Calculated properties

Within HSE06 on r2SCAN geometries, an O atom (bonded to 1 In and 2 Ga; 2.73 Å from the defect) at an O vacancy (charge +2; the missing O was bonded to 3 In; nearest metals In at 2.2 Å, In at 2.3 Å, In at 2.4 Å, Zn at 2.8 Å and Ga at 3.4 Å) in non-crystalline InGaZnO4 formed by cooling at 3 kelvin per picosecond (remark: such values missed their lab check; a learned potential made the glass; includes a lasting rearrangement of the glass) is found to have a ¹⁷O quadrupole coupling constant (C_Q) of 6.48 MHz.